Computed values

Q: What does r²SCAN give for Ag3Au (Pmmn)?
A: The absorptive part of the interband relative permittivity at 3 eV is 3.5 and the absorptive part of the interband relative permittivity at 5 eV is 3.9.

Q: What does r²SCAN give for CaYCu2Si2 (P-3m1)?
A: The absorptive part of the interband relative permittivity at 3 eV is 3.9 and the absorptive part of the interband relative permittivity at 5 eV is 8.4.